First-principles data

- SiGe (F-43m) with N on 3.7% of the Ge sites (8.7×10²⁰ cm⁻³), ordered alloy, periodic array of neutral dopants, at the undoped r2SCAN lattice, site symmetry 3m, no spin-orbit coupling: r2SCAN (remark: not checked against measurements; another form is close in energy, and other methods may prefer it) L-valley energy relative to the conduction band minimum in the undoped host 0.421 eV, conduction valley shift (EL − Ec)_doped − (EL − Ec)_undoped 0.120 eV
- clean (110) surface of tungsten, reaction [C2H5S]* + Hf(NMe2)4 → NMe2* + [C2H5S]Hf(NMe2)3 (Hf(NMe2)4 = tetrakis(dimethylamido)hafnium) at a full inhibitor layer of diethyl sulfide (bound by Et2S → C2H5S* + C2H5*; 2.7 per nm²), lateral cell area: 1.48 nm²: r²SCAN+rVV10 (remark: not checked against measurements; from a constrained structure, not a true saddle; the constraint may raise the top) transition-state energy relative to the separated reactants 1.48 eV, surface reaction barrier starting from the adsorbed state 2.25 eV
- cubic Al2Y (space group Fd-3m), randomly distributed substitutional Y on Al sites, concentration 9% on the aluminum sublattice, 5.9 per 100 sites overall: LDA on PBEsol geometries density of states at the Fermi level 0.61 states/(eV atom)
- gaseous FeH(CO), name: carbonylhydridoiron: ωB97M-V//ωB97X-D3(BJ) ground state multiplicity M 4
- octafluorocyclobutane adsorbed on β-Si3N4(0001) with 6.0 OH and 6.0 NH per nm², molecular adsorbate, areal density 0.67 nm⁻²: r²SCAN+rVV10 (remark: the surface is metastable, as it has a lower form) minimum nonbonded F(ads)···H(surf) distance 2.22 Å, largest change in C-F bond length on adsorption 0.020 Å
- gas-phase dissociation Ta(NMe2)5 → Ta(NMe2)4 + NMe2: r²SCAN-D4//ωB97X-D3(BJ) (remark: not checked against measurements) BDE(0 K) 2.80 eV
- Co adatom at a close-packed Cu(100) step: transition-state theory on PBEsol with r²SCAN+rVV10's prefactor (remark: the same calculation in r2SCAN+rVV10 missed its lab check on barriers) hop frequency per pathway for crossing the descending step at 25 °C 6.1e-08 s⁻¹, hop frequency per pathway for crossing the descending step at 100 °C 0.00059 s⁻¹, hop frequency per pathway for crossing the descending step at 250 °C 21 s⁻¹, hop frequency per pathway for crossing the descending step at 400 °C 6800 s⁻¹
- elementary step AlFI* → AlI* + F* on the Al-terminated (110) surface of γ-TiAl: r²SCAN+rVV10//rev-vdW-DF2 (remark: the same calculation in rev-vdW-DF2 missed its lab check; the slab's lower magnetic state isn't used) forward barrier Ea,fwd, referenced to the adsorbed reactant 0.63 eV
- Si_Hf in the TiN(001)–m-HfO2(010)–TiN(001) capacitor stack with 3.7 surplus O per nm², N = 9.4×10¹³ cm⁻², m-HfO2 site coordinated to 6 O, 3.6 Å from the electrode's outermost plane at interface 1: r2SCAN (remark: one site in one model; includes a wider rearrangement of the stack; not checked against measurements) formation energy with electrons exchanged at the electrode Fermi level and atoms exchanged with silicon and hcp hafnium 2.81 eV
- a free-standing (011) film of 6 cation layers cut from polar orthorhombic (Pca21) ZrO2, polar axis c, with 1 × (OH⁻ added on the positive face and H⁺ added on the negative face) per 38 Å² cell: one-shot HSE06 on r²SCAN+rVV10 orbitals and geometries (remark: this method missed its lab check; sensitive to the arrangement of H; the k-mesh can miss a band edge) depth of the bulk valence band maximum below the vacuum level of the positive polar face 7.97 eV, depth of the bulk valence band maximum below the vacuum level of the negative polar face 6.94 eV
- asymmetric (-5 -3 4)/(-3 2 1) grain boundary (misorientation 31°) in θ-CuAl2 decorated with O interstitials, site no. 80 of 88 in order of increasing energy from a machine-learning potential, 0.91 solutes per nm²: r2SCAN (remark: not checked against measurements) segregation energy with the solute's ground-state site in bulk CuAl2 taken as zero (negative when bound) 1.73 eV
- monoclinic hafnium oxide, rhenium substituting for hafnium (Re(Hf)), spin magnetic moments of 2 and 3 μB in charge states +1 and 0, respectively: r2SCAN offset ΔQ of the potential energy curve minima for charge states +1 and 0 4.05 amu^½ Å, largest atomic displacement between the +1 and 0 charge states 0.37 Å
- bare NiSi(010), in the setting Pnma, whose b is the shortest axis versus amorphous SiO2 with 4.1 OH per nm², initial uptake of MoCl5 after the inhibitor aniline (100 Pa; a layer with a one-molecule gap in each cell wherever it stays), precursor at 10 Pa: transition-state theory on optB88-vdW//r²SCAN+rVV10 (no better than guessing on published processes) (remark: r2SCAN+rVV10 missed its lab check on sticking probabilities; first steps on ideal surfaces, not a film's selectivity; one patch of a glass that a learned potential made; the slab has a lower form; this approach missed its lab check on selectivity; uptake on NiSi(010) is rough; uptake on SiO2 may be too low) lg of the uptake rate on NiSi(010) relative to that on SiO2, at 250 °C 0.0, lg of the uptake rate on NiSi(010) relative to that on SiO2, at 400 °C 0.4, lg of the uptake rate on NiSi(010) relative to that on SiO2, at 550 °C 1.0
- a regular Si-O bond near the interface of orthorhombic Hf0.5Zr0.5O2(100) on amorphous SiO2, 0.6 Å into the amorphous SiO2 from interface 1, total charge 0, reaction: among the atoms of Si-O + H2O, a step that breaks Hf-O, Hf-O and O-H and forms Hf-O and O-H: HSE06 (remark: one path at one site in one model; a more direct path may be much lower; not checked against measurements) energy barrier from the initial state to the transition state 1.87 eV, energy of the transition state relative to the final state 0.40 eV
- the gas-phase dissociative ionization e⁻ + CCl3O → CCl3 + O⁺ + 2 e⁻, parent molecule: trichloromethoxy radical: PBE0-D3(BJ)//ωB97X-D3(BJ) (remark: not checked against measurements) reaction threshold energy from thermochemistry at 0 K 17.45 eV
- bare NiAl(110), reaction Hf(NMe2)4 → Hf(NMe2)3* + NMe2* (Hf(NMe2)4 = tetrakis(dimethylamido)hafnium) at a full inhibitor layer of aniline (bound by aniline → C6H6N* + ½ H2; 4.3 per nm²), less one molecule per cell,, 0.92 nm² cell: optB88-vdW//r²SCAN+rVV10 (remark: not checked against measurements; a structure isn't fully relaxed; a surface atom is drawn up, over an unknown barrier; from a constrained structure, not a true saddle) transition-state energy relative to the separated reactants 1.54 eV, transition-state energy difference between the inhibited and uninhibited surfaces (inhibited − uninhibited, each at its best site) 3.13 eV
- Ru(10-11) with an adsorbed PhEt layer, 1.59 nm² cell, PhEt: ethylbenzene: optB88-vdW//rev-vdW-DF2 (remark: not checked against measurements) integral adsorption energy per adsorbate at 0.6 nm⁻² (negative if bound) -2.59 eV, integral adsorption energy per adsorbate at 1.3 nm⁻² (negative if bound) -2.53 eV, integral adsorption energy per adsorbate at 1.9 nm⁻² (negative if bound) -2.45 eV, integral adsorption energy per adsorbate at 2.5 nm⁻² (negative if bound) -2.30 eV
- CuAu-I ordered In0.5Ga0.5As, silicon substituting for indium (Si(In)), In and Ga in alternate (001) planes (the real alloy is mostly random), charge +1, atom: Ga with 4 As at 2.46 to 2.55 Å, 4.1 Å from the defect: PBEsol ΔSCF on r²SCAN geometries (remark: such values missed their lab check, which had only other elements; one k-point can split like atoms by about 0.3 eV) Ga 2p BE shift vs. pristine crystal 0.24 eV
- zinc-blende GaP (space group F-43m), O on P's site next to interstitial H, in its lowest form at each charge: DD-r²SCAN (remark: not checked against measurements) Ω_rel for q = +2 with EF at the valence-band maximum 9.2 Å³, relaxation volume at charge +2, Fermi level at the bottom of the conduction band 3.4 Å³, lowest (most negative or least positive) strain derivative of the formation energy among defect orientations, (001) biaxial tension, charge state +2, Fermi level at the valence band maximum -86 meV/%, maximum dE_f/dε over defect orientations for biaxial tensile strain in the (001) plane, q = +2, EF at the VBM -7 meV/%, dE_f/dε for uniaxial stress ∥ [110] (ε > 0 in tension, q = +2, EF = E_VBM, min. over orientations) -46 meV/%, max ∂E_form/∂ε for [110] uniaxial stress, tension positive, maximum taken over orientations, charge state q = +2, εF = VBM 30 meV/%
- one Ir atom on free-standing graphene with a divacancy whose 4 rim atoms are replaced by N and O in turn, where it lands: r²SCAN+rVV10 (remark: this method missed its lab check) distance from the sheet's mid-plane 0.02 Å
- SiH2 surface species on a Mo3Si(110) slab with silicon termination: rev-vdW-DF2 Bader charge on the adsorbate (net) -0.19 e, ΔWF on adsorption, 1.35 nm² per adsorbate -0.09 eV, highest adsorbate normal-mode frequency (harmonic approximation) 2125 cm⁻¹
- B3 aluminum arsenide, vanadium substituting for aluminum: HSE06 (remark: this method missed its lab check) most positive stable charge state 0.00 e, minimum stable charge state -1 e
- amorphous ternary oxide containing indium and gallium in a mole ratio of 3 to 1, Ga atom (neighbours O at 1.81, 1.83 and 1.92 Å; H at 1.60 Å; nearest metal Ga at 3.06 Å; 1.6 Å from the defect) at an O vacancy holding two H (charge +2; as one H on metal and a hydroxyl; the missing O was bonded to 2 In and 2 Ga; nearest metals Ga at 2.0 Å, In at 2.2 Å, Ga at 2.2 Å, In at 2.7 Å and Ga at 3.4 Å): HSE06 on r²SCAN geometries (remark: such values missed their lab check; a learned potential made the glass) ⁷¹Ga quadrupole coupling constant (C_Q) 20.4 MHz, asymmetry parameter η of the electric field gradient tensor 0.34
- 3C-SiC (space group F-43m), interstitial Sn, in the lowest form on its migration path: r2SCAN (remark: a rival form or path lies close; not checked against measurements) Ω_rel for q = +4 with EF at the valence-band maximum 20.0 Å³, relaxation volume at charge +4, Fermi level at the bottom of the conduction band 18.2 Å³